{"formula": "Ba2CoZnO2S2", "sg": "P3m1, no. 156", "case": "biaxially strained by +2.4% in the (0001) plane", "xc": "r2SCAN", "harmonic mean of the directional hole effective masses [m_0]": 3.271, "highest spin moment of any atom [μ_B]": 2.514, "strain energy per atom [meV atom⁻¹]": 7.711, "⟨σ_∥⟩ (tension positive) [GPa]": 2.436}
{"formula": "Na5AgAs2S8", "sg": "Pm", "case": "+1.5% uniaxial strain along [010]", "xc": "PBEsol", "remark": "doubtful", "harmonic mean of the directional hole effective masses [m_0]": 2.752}
{"formula": "PbCO3", "sg": "Pmmn", "case": "on the lattice of BaCO3", "xc": "LAK", "remark": "doubtful", "harmonic mean of the directional hole effective masses [m_0]": 2.847}
{"formula": "zincblende cadmium(II) selenide", "sg": "F-43m, no. 216", "case": "biaxially strained by +0.8% in the (110) plane", "xc": "SCAN", "harmonic mean of the directional hole effective masses [m_0]": 0.223, "strain energy per atom [meV atom⁻¹]": 0.735, "⟨σ_∥⟩ (tension positive) [GPa]": 0.623, "experiment": "unstrained CdSe (P63mc): hole mass 0.6 m_e"}
{"formula": "C7H5Br2NO2", "sg": "P-1, no. 2", "case": "[010] axis strained uniaxially by -1%", "xc": "r2SCAN+D3(BJ)", "harmonic mean of the directional hole effective masses [m_0]": 2.796, "strain energy per atom [meV atom⁻¹]": 0.137, "uniaxial stress (tension positive) [GPa]": -0.349}
{"formula": "CuAg2VS3Se", "sg": "Cm, no. 8", "xc": "PBEsol", "harmonic mean of the directional hole effective masses [m_0]": 0.758, "Voigt–Reuss–Hill shear modulus [GPa]": 15.48, "Hill Young's modulus E_H [GPa]": 40.34, "Poisson's ratio (Voigt–Reuss–Hill average)": 0.303, "longitudinal sound velocity v_l (polycrystalline) [km s⁻¹]": 3.494}
{"formula": "SrPbW2O8", "sg": "I-4", "case": "on the lattice of BaSrW2O8", "xc": "TPSS", "harmonic mean of the directional hole effective masses [m_0]": 3.501}
{"formula": "CO2", "sg": "R-3c", "case": "at 2 GPa", "xc": "r2SCAN+rVV10", "harmonic mean of the directional hole effective masses [m_0]": 3.760}
{"formula": "CS14", "sg": "R-3m, no. 166", "case": "biaxially strained by -1.5% in the (0001) plane", "xc": "r2SCAN+D3(BJ)", "harmonic mean of the directional hole effective masses [m_0]": 2.818, "strain energy per atom [meV atom⁻¹]": 0.849, "⟨σ_∥⟩ (tension positive) [GPa]": -0.367}
{"formula": "CaClI", "sg": "C2/m, no. 12", "xc": "HSE06+D3(BJ)", "remark": "doubtful", "harmonic mean of the directional hole effective masses [m_0]": 1.231}
{"formula": "Mg4SSe2Te", "sg": "C222, no. 21", "xc": "PBEsol", "harmonic mean of the directional hole effective masses [m_0]": 1.292}
{"formula": "GaNbO4", "sg": "P2/c", "xc": "TASK", "remark": "doubtful", "harmonic mean of the directional hole effective masses [m_0]": 2.215}
{"formula": "LiHg2InSe2S2", "sg": "P-4, no. 81", "case": "biaxially strained by +2% in the (001) plane", "xc": "PBEsol", "harmonic mean of the directional hole effective masses [m_0]": 0.263, "strain energy per atom [meV atom⁻¹]": 2.505, "⟨σ_∥⟩ (tension positive) [GPa]": 0.811}
{"formula": "C10H3Br2Cl2IN2", "sg": "P1, no. 1", "case": "P = 1 GPa", "xc": "HSE06+D3", "remark": "doubtful", "harmonic mean of the directional hole effective masses [m_0]": 6.261}
{"formula": "TiSHCl", "sg": "R3m, no. 160", "case": "biaxially strained by -1.6% in the (0001) plane", "xc": "LDA", "harmonic mean of the directional hole effective masses [m_0]": 1.075, "strain energy per atom [meV atom⁻¹]": 6.159, "⟨σ_∥⟩ (tension positive) [GPa]": -4.471}
{"formula": "C8H26Al2N4", "sg": "P-1, no. 2", "case": "P = 3 GPa", "xc": "rVV10", "harmonic mean of the directional hole effective masses [m_0]": 2.941}